Simulation summary

Crystal	Case	Theory	Remark	Result
indium/aluminum nitride (0001̄)	-	r2SCAN with HSE06 band edges	this method failed its lab check	n-type Schottky barrier height 3.46 eV; p-type Schottky barrier height 2.15 eV
a-SnTiO₄/gallium nitride gate stack	-	r2SCAN with hybrid band edges	a learned potential made the glass; this method failed a lab check: barrier for electrons	electron tunneling barrier 0.172 eV
Zr2Si on c-BN(110)	-	r2SCAN with HSE06 band edges	this method failed its lab check	n-type Schottky barrier height 3.50 eV; p-type Schottky barrier height 2.29 eV
NbN on SiGe(110)	-	r2SCAN with HSE06 band edges	this method failed its lab check	n-type Schottky barrier height 0.75 eV; p-type Schottky barrier height 0.28 eV
Be₅Au/aluminum nitride (0001̄)	-	r2SCAN with HSE06 band edges	this method failed its lab check	n-type Schottky barrier height 1.95 eV; p-type Schottky barrier height 3.66 eV
P-62m TaN(11-20) on P4mm BaTiO3(100)	-	r2SCAN+rVV10 with HSE06 band edges	this method failed a lab check: a barrier's change between two metals on one substrate	n-type Schottky barrier height 0.50 eV; p-type Schottky barrier height 2.79 eV
rhombohedral antimony(0001)/cubic SiGe(110) Schottky contact	-	r2SCAN+rVV10 with HSE06 band edges	this method failed a lab check: a barrier's change between two metals on one substrate	n-type Schottky barrier height 0.79 eV; p-type Schottky barrier height 0.22 eV
iridium(100)/ML WSi₂N₄ junction	-	r2SCAN+rVV10 with HSE06 band edges	this method failed a lab check: a barrier's change between two contacts, against spectra	n-type Schottky barrier height 1.869 eV; p-type Schottky barrier height 0.825 eV
δ-NbN(100)/cubic cadmium selenide (100) Schottky contact	-	r2SCAN+rVV10 with HSE06 band edges	this method failed a lab check: a barrier's change between two metals on one substrate	n-type Schottky barrier height -0.30 eV; p-type Schottky barrier height 1.69 eV
orthorhombic nickel germanide (001)/α-Cr₂O₃(011̄2) Schottky contact	-	r2SCAN+rVV10 with HSE06 band edges	this method failed a lab check: a barrier's change between two metals on one substrate	n-type Schottky barrier height 2.49 eV; p-type Schottky barrier height 2.05 eV
fcc rhodium(111)/tetragonal magnesium fluoride (101) Schottky contact	-	r2SCAN+rVV10 with HSE06 band edges	this method failed a lab check: a barrier's change between two metals on one substrate	n-type Schottky barrier height 3.77 eV; p-type Schottky barrier height 5.86 eV
YIr/germanium(111)	-	r2SCAN with HSE06 band edges	this method failed its lab check	n-type Schottky barrier height 0.41 eV; p-type Schottky barrier height 0.24 eV
α-MoGe₂(101)/tetragonal InGaAs₂(100) [zincblende (110)] Schottky contact	-	r2SCAN+rVV10 with HSE06 band edges	this method failed a lab check: a barrier's change between two metals on one substrate	n-type Schottky barrier height -0.34 eV; p-type Schottky barrier height 0.90 eV
rhodium(001) in contact with rhombohedral perovskite-structured lanthanum aluminate (112̄0)	-	r2SCAN+rVV10 with HSE06 band edges	-	n-type Schottky barrier height 2.06 eV
barium/indium phosphide (001)	-	r2SCAN with HSE06 band edges	this method failed a lab check: a barrier's change between two contacts on one III–V crystal; this method failed a lab check: a barrier's change between two nitrides or other such compounds on Si or Ge	n-type Schottky barrier height 0.45 eV; p-type Schottky barrier height 0.89 eV
monoclinic CuAl(112̄)/tetragonal zinc cyanamide (110) Schottky contact	-	r2SCAN+rVV10 with HSE06 band edges	this method failed a lab check: a barrier's change between two metals on one substrate	n-type Schottky barrier height 1.95 eV; p-type Schottky barrier height 2.97 eV
platinum(111) in contact with wurtzite-structured beryllium oxide (101̄0)	-	r2SCAN+rVV10 with HSE06 band edges	-	n-type Schottky barrier height 6.11 eV
hexagonal pentatitanium trisilicide (0001)/cubic ceria(111) Schottky contact	-	r2SCAN+rVV10 with HSE06 band edges	this method failed a lab check: a barrier's change between two metals on one substrate	n-type Schottky barrier height 0.70 eV; p-type Schottky barrier height 2.77 eV
Hf(0001) on YVO4(110) (zircon structure)	-	r2SCAN+rVV10 with HSE06 band edges	the interface didn't stay intact	n-type Schottky barrier height 0.28 eV
B-doped NiSi(101)/Si(111) interface (B on Si site)	1.95×10¹⁴ cm⁻²	r²SCAN	the Fermi level reaches a band edge; an idealized interface; this method failed its lab check	Schottky barrier height for electrons, φ_Bn 0.77 eV; p-type Schottky barrier height 0.01 eV
tungsten mononitride/AlGaN₂(101̄0)	-	r2SCAN with HSE06 band edges	this method failed its lab check	n-type Schottky barrier height 1.61 eV; p-type Schottky barrier height 2.57 eV
Ta₃Sn/diamond(001)	-	r2SCAN with HSE06 band edges	this method failed its lab check	n-type Schottky barrier height 3.79 eV; p-type Schottky barrier height 1.50 eV
a-Si₀.₉Hf₀.₁O₂/3C-SiC gate stack	-	r2SCAN with hybrid band edges	a learned potential made the glass; this method failed its lab check	electron tunneling barrier 3.286 eV; hole tunneling barrier 3.625 eV
Pm-3m ThRh3(100) on C2/m AlNbO4(001)	-	r2SCAN+rVV10 with HSE06 band edges	this method failed a lab check: a barrier's change between two metals on one substrate	n-type Schottky barrier height 0.96 eV; p-type Schottky barrier height 4.15 eV